Simulation summary

Task: estimate the DFT (PBEsol) result for diffusion of the Si self-interstitial along the coincidence interface of tetragonal MoSi2(110) with N-terminated WC-type TaN(0001) (near-coincidence 4:9 cell, rotated through 0.1°, TaN layer under 2.8% and 2.5% in-plane strain) (remark: the same calculation in r2SCAN missed its lab check; an idealized interface).
Answer: migration barrier in the easiest direction minus the bulk's, plus the segregation energy -5.21 eV

Task: estimate the PBEsol ΔSCF on r²SCAN+rVV10 geometries result for a C atom (in C2H5; bonded to 2 H and C, and to 3 Ni of the surface) of the adsorbed product of the step ZnEt2 → ZnEt* + Et* on adsorbate-free Ni (111) facet (adsorbed at a surface density of 1.20 × 10¹⁴ per cm²) (remark: its lab check passed, but had no case like this; the product may have lower forms).
Answer: C 1s BE (vs. EF, one-point calibration to experiment) 284.16 eV